First-principles data

| Compound | Space group | Theory | ΔEf [eV per atom] |
|---|---|---|---|
| trigonal Pb₂Si₅C | P3m1 | PBEsol | 0.7 |
| rhombohedral KScC₂O₆ | R3̄ | MACE-MPA-0+D3(BJ) (machine-learned potential) | -2.3 |